Simulation summary

Q: What does MS-B86bl give for In2AlGa3Te5Se [Cm]?
A: The hole effective mass (harmonic mean over directions) is 0.425 m₀.

Task: estimate the DFT-PBEsol result for Mg5S4Te [I4/m, no. 87].
Answer: hole effective mass (harmonic mean over directions) 0.845 m₀

Task: estimate the r²SCAN-L result for Sc4C3 [I-43d, no. 220].
Answer: hole effective mass (harmonic mean over directions) 0.177 m₀

Task: estimate the mBJ result for TaVP2O10 [P4mm] (remark: doubtful).
Answer: hole effective mass (harmonic mean over directions) 2.026 m₀

Task: estimate the DFT-r2SCAN result for BaPb2Sc4O9 [R-3m].
Answer: hole effective mass (harmonic mean over directions) 1.673 m₀

Q: What does DFT-r2SCAN give for Ag2BeSiSe4 [I-4, no. 82] (remark: doubtful)?
A: The hole effective mass (harmonic mean over directions) is 0.476 m₀.

Q: What does DFT-r2SCAN give for AlNi2Hf2As [I-42d, no. 122]?
A: The hole effective mass (harmonic mean over directions) is 0.618 m₀, the Voigt–Reuss–Hill shear modulus is 85.30 GPa, the Hill-averaged Young's modulus is 214.2 GPa, the C11 is 263.1 GPa, the C12 is 88.33 GPa and the C13 is 89.00 GPa.

Q: What does DFT-PBEsol give for Cd2Ge2P3As [C2, no. 5]?
A: The hole effective mass (harmonic mean over directions) is 0.104 m₀, the Voigt–Reuss–Hill shear modulus is 34.78 GPa, the Hill-averaged Young's modulus is 89.53 GPa, the VRH Poisson's ratio is 0.287, the polycrystalline longitudinal elastic wave velocity vl is 4.881 km/s and the polycrystalline transverse sound velocity is 2.667 km/s.

Q: What does DFT-r2SCAN give for Ga2Y6SeS11 [Cm, no. 8] (remark: doubtful)?
A: The hole effective mass (harmonic mean over directions) is 0.607 m₀.

Task: estimate the r²SCAN+D3(BJ) result for a 2D slab of PtSnTiS6 [R3, no. 146] (4L).
Answer: hole effective mass (harmonic mean over directions) 3.418 m₀

Task: estimate the r²SCAN+D3(BJ) result for a 2D slab of SrI2 [R-3m, no. 166] (2L).
Answer: hole effective mass (harmonic mean over directions) 3.155 m₀

Task: estimate the SCAN+rVV10 result for Bi3Mg4Rb4As [I4mm, no. 107] (remark: doubtful).
Answer: hole effective mass (harmonic mean over directions) 0.442 m₀

Task: estimate the rev-vdW-DF2 result for CuSbSeTe [C2/m, no. 12] (remark: doubtful: the gap is so narrow that the bands may be inverted).
Answer: hole effective mass (harmonic mean over directions) 0.447 m₀

Q: What does rVV10 give for a 2D slab of CrAgO3F [C2/m, no. 12] (2L)?
A: The hole effective mass (harmonic mean over directions) is 2.463 m₀.

Q: What does HISS+SOC give for CdAt2 [Fdd2]?
A: The hole effective mass (harmonic mean over directions) is 0.280 m₀.

Q: What does rev-vdW-DF2 give for a 2D slab of CdI2-type HfSe2 (1L)?
A: The hole effective mass (harmonic mean over directions) is 0.174 m₀.